Computed values

VTc2Sb in No. 225, element: Sb / PET-OMat, harmonic (on a structure that the potential relaxed and DFT didn't) / lowest Γ-point optical phonon frequency from a machine-learned potential (negative if imaginary): 108 cm⁻¹ / highest zone-centre mode wavenumber from an ML force field neglecting LO/TO splitting: 222 cm⁻¹ / MLIP-predicted frequency of the softest cell-doubling mode (negative for an unstable mode): 98 cm⁻¹ / wavenumber of the largest imaginary mode from a machine-learned force field (written as negative, 0 if absent): 0 cm⁻¹ / highest phonon frequency from a machine-learned interatomic potential: 253 cm⁻¹ / average phonon frequency from a machine-learning interatomic potential: 160 cm⁻¹